Computed values

With VASP (PBEsol with hybrid band edges), we obtain for 4H-SiC, doped with 10^18.3 cm⁻³ Al, grown at 1450 °C with anion share 0.6 and 10^−1 bar of hydrogen (remark: hydrogen from H2 or its compound with the anion, whichever gives it the lower chemical potential) a log₁₀ of the hole density in cm⁻³ of 16.09, an acceptor ionisation energy of 0.354 eV, a base-10 logarithm of the compensating charge per cubic centimeter of 14.49 and a supersaturation Δμ of -0.471 eV.
With HSE (33% exact exchange) defect energies in mass action, we obtain for beryllium-doped GaAs with a dopant concentration of 10^19.2 cm⁻³, annealed at 400 °C after growth at 900 °C, an anion share of 0.7 and a hydrogen partial pressure of 10^−1 bar a log₁₀ of the hole density in cm⁻³ of 19.20 and a supersaturation Δμ of -0.346 eV.
Calculations on ZnTe co-doped with 10^20.6 cm⁻³ Cu and 10^16 cm⁻³ Cl and grown at 1000 °C with an anion share of 1 with HSE (33% exact exchange) defect energies in mass action yield a log₁₀ of the hole density in cm⁻³ of 20.26.
Calculations on GaAs with 40% GaP, doped with 10^15.4 cm⁻³ Be, grown at 600 °C with anion share 0.7 with VASP (PBEsol) yield a log₁₀ of the hole density in cm⁻³ of 15.40, a log10 concentration at the solubility limit (at./cm³) of 20.24 and a supersaturation Δμ of -1.19 eV.
With VASP (PBEsol), we obtain for GaAs, doped with 10^18.3 cm⁻³ Mg, grown at 720 °C with anion share 0.75 and 10^−1 bar of hydrogen, annealed at 550 °C a log₁₀ of the hole density in cm⁻³ of 18.30, a base-10 logarithm of the compensating charge per cubic centimeter of 14.55, a log10 concentration at the solubility limit (at./cm³) of 19.52 and a supersaturation Δμ of -0.384 eV.
Calculations on 10^15 cm⁻³ Zn-doped CuI from growth at 350 °C and anion share 0.8 with HSE (33% exact exchange) defect energies in mass action yield a log₁₀ of the hole density in cm⁻³ of 20.27.
Calculations on 10^18.5 cm⁻³ P-doped ZnTe from growth at 1000 °C and anion share 0.3 with our DFT code (r2SCAN) yield a log₁₀ of the hole density in cm⁻³ of 18.51, a base-10 logarithm of the compensating charge per cubic centimeter of 12.79, a log10 concentration at the solubility limit (at./cm³) of 20.36 and a supersaturation Δμ of -0.955 eV.
Calculations on cubic BN, doped with 10^20 cm⁻³ Be, grown at 1400 °C with anion share 1 with VASP (PBEsol with hybrid band edges) yield a log₁₀ of the hole density in cm⁻³ of 15.53, a base-10 logarithm of the compensating charge per cubic centimeter of 19.38 and a supersaturation Δμ of 1.13 eV.
With VASP (PBEsol with hybrid band edges), we obtain for 15% WS2-alloyed MoS2:P (N_P = 10^19.7 cm⁻³, T_growth = 650 °C, anion share = 0.7) a log₁₀ of the hole density in cm⁻³ of 16.88, a base-10 logarithm of the compensating charge per cubic centimeter of 18.8, a log10 concentration at the solubility limit (at./cm³) of 16.81 and a supersaturation Δμ of 0.810 eV.
With our DFT code (r2SCAN), we obtain for 10^20.27 cm⁻³ Nb-doped WS2 from growth at 1100 °C and anion share 0.8 a log₁₀ of the hole density in cm⁻³ of 20.27 and a supersaturation Δμ of -0.427 eV.
With our DFT code (r2SCAN), we obtain for 10^20.45 cm⁻³ Zn-doped AlSb from growth at 700 °C and anion share 0.75 a log₁₀ of the hole density in cm⁻³ of 20.45, a log10 concentration at the solubility limit (at./cm³) of 20.50 and a supersaturation Δμ of -0.0314 eV.
Calculations on CuGaSe2 doped to 10^20.2 cm⁻³ with zinc and prepared at a growth temperature of 800 °C, a copper share of 1 and an anion share of 1 with HSE with 33% exact exchange yield a log₁₀ of the hole density in cm⁻³ of 19.76, an acceptor ionisation energy of 0.0408 eV and a supersaturation Δμ of -0.101 eV.
With our DFT code (r2SCAN), we obtain for Ge, doped with 10^19.75 cm⁻³ Al, grown at 900 °C with 10^−1.5 bar of hydrogen, annealed at 725 °C a log₁₀ of the hole density in cm⁻³ of 19.75, a log10 concentration at the solubility limit (at./cm³) of 20.84 and a supersaturation Δμ of -0.701 eV.
Calculations on 10^18.3 cm⁻³ Li-doped ZnSe from growth at 850 °C and anion share 1 with our DFT code (r2SCAN) yield a log₁₀ of the hole density in cm⁻³ of 18.03 and a supersaturation Δμ of -0.774 eV.
With VASP (PBEsol with hybrid band edges), we obtain for 10^19.5 cm⁻³ Ga-doped Si–47 at.% Ge grown at a temperature of 900 °C a log₁₀ of the hole density in cm⁻³ of 19.50, an acceptor ionisation energy of 0.0267 eV and a supersaturation Δμ of -0.342 eV.
Calculations on 10^16.8 cm⁻³ Zn-doped GaP from growth at 620 °C and anion share 0.8 with VASP (PBEsol) yield a log₁₀ of the hole density in cm⁻³ of 16.78, a log10 concentration at the solubility limit (at./cm³) of 19.42 and a supersaturation Δμ of -0.872 eV.